We ran r2SCAN meta-GGA on the CsCl-type NiAl(110)–Si–CsCl-type NiAl(110) junction with 6.9 Si atoms per nm² (listed from the bottom up, close-packed rows parallel) (remark: this method missed its lab check; an idealized interface; the parted faces rebuild; a lower structure may exist) and found that its work of separation along the weakest cleavage plane is 3.30 J/m^2.
When the Σ11 (554)/(-1-18)[1-10] asymmetric tilt grain boundary in bcc Nb is calculated with r2SCAN meta-GGA (remark: not checked against measurements), the work of separation into two free surfaces is 3.82 J/m^2.
When the Σ51 (551)[1-10] symmetric tilt grain boundary in bcc W is calculated with RPBE (remark: not checked against measurements; may depend on the cell's size), the work of separation into two free surfaces is 4.46 J/m^2.
When Σ3 [1-10] tilt ATGB in fcc Rh with (552) and (112) terminating planes is calculated with r2SCAN meta-GGA (remark: not checked against measurements), the work of separation into two free surfaces is 4.57 J/m^2.
We ran DFT (PBEsol) on the Σ = 17 [001](530) symmetrical tilt boundary in diamond cubic carbon (remark: not checked against measurements) and found that its work of separation into two free surfaces is 8.35 J/m^2.
We ran RPBE on the (101)[010] symmetric tilt grain boundary in β-Sn (remark: not checked against measurements; the cut leaves faces that lie above the crystal's plain ones) and found that its work of separation into two free surfaces is 0.56 J/m^2.
When 6.9 F atoms per nm² between two hcp Ru(10-10) crystals (listed from the bottom up, close-packed rows parallel) is calculated with RPBE (remark: the same calculation in r2SCAN missed its lab check; an idealized interface; a lower structure may exist), the work of separation along the weakest cleavage plane is 2.19 J/m^2.
When the fcc Cu(111) / 6.8 N atoms per nm² / hcp Ru(0001) junction (listed from the bottom up, matched at 13:12 surface cells, strained by up to 1.4%, each crystal's close-packed rows turned from the last one's by 16°) is calculated with RPBE (remark: the same calculation in r2SCAN missed its lab check; an idealized interface), the work of separation along the weakest cleavage plane is 1.29 J/m^2.
We ran RPBE on the N-decorated interface (7.1 N/nm²) between two (110)-oriented C11b WSi2 crystals (listed from the bottom up, close-packed rows parallel) (remark: the same calculation in r2SCAN missed its lab check; an idealized interface; a lower structure may exist) and found that its work of separation along the weakest cleavage plane is 2.40 J/m^2.
We ran r2SCAN meta-GGA on the fcc Cu(111) / 12 Si atoms per nm² / fcc Cu(111) junction (listed from the bottom up, close-packed rows parallel, the two leads twinned) (remark: this method missed its lab check; an idealized interface; the parted faces rebuild; a lower structure may exist) and found that its work of separation along the weakest cleavage plane is 2.28 J/m^2.
When the Σ11 (77-1)/(-5-57)[1-10] asymmetric tilt grain boundary in fcc Al is calculated with r2SCAN meta-GGA (remark: not checked against measurements), the work of separation into two free surfaces is 1.56 J/m^2.
We ran RPBE on the Σ33 (441)[1-10] symmetric tilt grain boundary in CsCl-type RuAl (remark: not checked against measurements; may not be converged) and found that its work of separation into two free surfaces is 2.91 J/m^2.
When the (-101) twin interface in monoclinic ZrO2 is calculated with HSE06 hybrid DFT (remark: not checked against measurements), the work of separation into two free surfaces is 2.10 J/m^2.
When the Σ51(551)[1-10] symmetric tilt GB in fcc Ir is calculated with DFT (PBEsol) (remark: not checked against measurements; the cut leaves faces that lie above the crystal's plain ones), the work of separation into two free surfaces is 5.58 J/m^2.
We ran DFT (PBEsol) on (10-11)/(10-11) symmetric tilt interface with common [1-210] axis between two grains of hcp Re (remark: not checked against measurements) and found that its work of separation into two free surfaces is 7.05 J/m^2.
We ran DFT (PBEsol) on the (41-54) twin boundary in TaN of WC structure type (remark: not checked against measurements; a lower structure may exist; the cut leaves faces that lie above the crystal's plain ones) and found that its work of separation into two free surfaces is 3.90 J/m^2.